| crystal | space group | system | method | result |
|---|---|---|---|---|
| Co2NiPt | I4/mmm | neutral Pt-on-Co antisite defect (Pt(Co)), 36-site supercell | r²SCAN | mean radial shift ⟨Δr⟩ of the defect's first neighbours (negative if inward) 0.045 angstrom; maximum host-atom displacement Δr_max 0.059 angstrom |
| AlAsInSb | R3m | (11-20)-oriented surface, 10.8 Å thick film | HISS | calculated smallest direct gap 1.683 eV |
| Br2Li4NNa | R-3m | (11-20)-oriented surface, 5.7 Å thick film | r²SCAN+D3(BJ)-ATM | calculated band gap 1.91 eV |
| Na3S4Ta | I-42m | (1 0 0)-oriented surface, 9.2 Å thick film | r²SCAN | conduction band minimum below the vacuum level 3.80 eV |